Formula & Symmetry & System & Theory & Remark & Result \\
\hline
O_i point defect near the interface of a-HfO$_2$ on a-SiO$_2$ & - & 1.0 Å into the amorphous HfO2 from interface 2, bonded to 2 Hf + 1 O at charge +2, bonded to 2 Hf + 1 Si at charge -2, Fermi level at the VBM of amorphous HfO2, against O2 molecules & r2SCAN meta-GGA & one site in one model; not checked against measurements & formation energy (charge +2) -0.13 eV; formation energy (charge +1) 0.51 eV \\
ordered AlSb$_{0.75}$As$_{0.25}$ & P$\bar{4}$3m & $\mathrm{B_{i}}$, ordered alloy & r2SCAN+rVV10 & - & Bader charge of the B atom (defect charge +1) -1.12 e; Bader charge of the B atom (defect charge 0) -1.04 e; Bader charge of the B atom (defect charge -1) -1.30 e \\
amorphous In-Ga-Zn-O (In:Ga:Zn = 1:1:2) & - & O atom (bonded to 2 Ga and 1 Zn; 3.56 Å from the defect) at an O vacancy with one H 4.8 Å away (charge -1; as H on metal; the missing O was bonded to 1 In and 2 Zn; the metals nearest to the vacant site are In at 1.4 Å, Zn at 2.0 Å, Zn at 2.5 Å, Zn at 3.1 Å and Zn at 3.3 Å) & r2SCAN meta-GGA & not checked against measurements; a learned potential made the glass; metals trap two of the electrons, and in HSE06 such forms are almost never as stable as charge +1; without the cell's charged background, about 0.2 eV higher per unit of positive charge; with the core hole its sign may differ & initial-state O 1s binding-energy shift (relative to its element's mean in the defect-free film) 0.24 eV; initial-state O 1s binding-energy shift (relative to the same atom without the defect) 0.00 eV \\
clean GaN(10$\bar{1}$0) & - & O atom (bonded to O, and to N of the surface) of intact adsorbed O2, θ = 1.01 nm⁻² & r2SCAN on r2SCAN+rVV10 geometries & - & Bader charge of O (ground state) -0.26 e \\
reaction HCOOH* → HCO* + OH* on Rh(211) precovered with 1.7 hfac per nm² & - & 1.78 nm² cell, hfac: hexafluoroacetylacetonate & RPBE//rev-vdW-DF2 & the layer has a lower arrangement that the search missed; the search may have missed a lower arrangement of the layer; the clean surface's cell may differ in width & energy of the transition state less that on the clean surface, both relative to the gas 0.15 eV \\
Cu(CH3C(O)CHC(CH2)O) adsorbed on Al/Cu-terminated η2-CuAl(001) (axes b < c < a) & - & - & rev-vdW-DF2 & - & shortest bond from adsorbate Cu to surface Al 2.41 Å; shortest bond from adsorbate Cu to surface Cu 2.44 Å; shortest bond from adsorbate C to surface Al 2.17 Å; shortest bond from adsorbate O to surface Al 1.87 Å; longest C-C bond length within the adsorbate 1.49 Å; longest Cu-O bond length within the adsorbate 2.22 Å \\
amorphous In-Ga oxide (In:Ga = 3:1) & - & O atom (neighbours In at 2.10 Å (which has 5 O), In at 2.14 Å (5 O), In at 2.18 Å (5 O); 2.86 Å from the defect) at an O vacancy (charge +2; the missing O was bonded to 4 In; nearest metals In at 2.2 Å, In at 2.4 Å, In at 2.7 Å, In at 2.7 Å and In at 3.3 Å) & LAK ΔSCF on r2SCAN geometries & not checked against measurements; a learned potential made the glass; includes a lasting rearrangement of the glass; without the cell's charged background, about 0.2 eV higher per unit of positive charge & core-level O 1s binding-energy shift (relative to its element's mean in the defect-free film) -0.54 eV \\
amorphous In-Ga-Zn-O (In:Ga:Zn = 2:3:1) & - & Zn atom (bonded to 4 O; 3.38 Å from the defect) at an O vacancy holding two H (charge +2; as one H on metal and a hydroxyl; the missing O was bonded to 2 In and 1 Ga; nearest metals Ga at 1.8 Å, In at 2.1 Å, In at 2.5 Å, Ga at 2.9 Å and Zn at 3.1 Å) & HSE06 on r2SCAN geometries & such values missed their lab check; a learned potential made the glass & quadrupole coupling C_Q of ⁶⁷Zn 10.1 MHz \\
amorphous In-Ga-Zn oxide (In:Ga:Zn = 2:1:3) & - & In atom (neighbours O at 2.06, 2.09, 2.11, 2.23 and 2.23 Å; nearest metal Ga at 3.00 Å; 3.19 Å from the defect) at an O vacancy with one H 3.5 Å away (charge 0; as H on metal; the missing O was bonded to 1 Ga and 3 Zn; the metals nearest to the vacant site are Zn at 1.6 Å, Zn at 2.0 Å, Zn at 2.0 Å, Zn at 2.2 Å and Zn at 3.2 Å) & r2SCAN meta-GGA & a learned potential made the glass; this form is never the stable one in HSE06 & net s spin on the atom (in its PAW sphere) 0.003 electrons; net p spin on the atom (in its PAW sphere) 0.003 electrons; net d spin on the atom (in its PAW sphere) 0.004 electrons \\
chlorinated α-Al$_2$O$_3$(0001), with 5.1 terminal Cl and 5.1 bridging OH per nm² & - & surface Al atom (bonded to 3 O, and to N of the adsorbate; 2.1 Å below the adsorbate-free surface's top heavy atom; one of 2 alike) beside the adsorbed product of the step O-H* + Hf(NEtMe)4 → O-Hf(NEtMe)3* + HNEtMe, θ = 0.73 nm⁻² & PBEsol ΔSCF on r2SCAN+rVV10 geometries & its lab check passed, but had no case like this; its calibration, in a metal, may not carry over; the product may have lower forms & core-level Al 2p3/2 binding energy (from the vacuum level of the adsorbate-free surface, calibrated to one measured line) 80.30 eV \\
fluorinated monoclinic HfO$_2$($\bar{1}$11) surface (18.3 F/nm²) & - & surface F atom (bonded to Hf, and to Zr of the adsorbate; level with the adsorbate-free surface's top heavy atom) beside intact adsorbed ZrCp(NMe2)3, θ = 0.76 nm⁻² & PBEsol ΔSCF on r2SCAN+rVV10 geometries & its lab check passed, but had no case like this; the surface is metastable, as it has a lower form; partly dissociated, with a bond stretched by over 18%; a bond of the surface opens & core-level F 1s binding energy (from the vacuum level of the adsorbate-free surface, calibrated to one measured line) 691.95 eV \\
reactant complex of the gas-phase abstraction Cu(Me-amd) + NH2 → Cu(CH3NC(CH3)NCH2) + NH3 & - & doublet; Me-amd: N,N'-dimethylacetamidinate & PW6B95-D3(BJ)//ωB97X-D3(BJ) & not checked against measurements & enthalpy at 298 K relative to the separated reactants -235.3 kJ/mol \\